First-principles data

## RuI on the Al-terminated (100) surface of RuAl
rev-vdW-DF2 results
shortest Ru-Al distance (adsorbate Ru, surface Al): 2.46 Å
nearest-neighbour distance from adsorbate Ru to surface Ru: 3.02 Å
internal Ru-I bond length of the adsorbate: 2.53 Å